First-principles data

hybrid DFT (HSE06) gives Ge$_{Pb}$ in B1 PbS a r$_{min}$(Ge–S), charge state q = 0 of 2.46 Å and a displacement of Ge from the lattice site in charge state 0 of 0.34 Å.

DD-RSH-CAM predicts that Ge$_{Se}$ in Zn$_4$SeS$_3$ (space group P$\bar{4}$3m) (atomically ordered alloy) (remark: this charge state isn't settled) has a r$_{min}$(Ge–S), charge state q = +4 of 2.34 Å, a displacement of Ge from the lattice site in charge state +4 of 1.88 Å, a r$_{min}$(Ge–Zn), charge state q = +1 of 2.62 Å, a displacement of Ge from the lattice site in charge state +1 of 0.00 Å, a r$_{min}$(Ge–Zn), charge state q = 0 of 2.45 Å and a displacement of Ge from the lattice site in charge state 0 of 0.03 Å.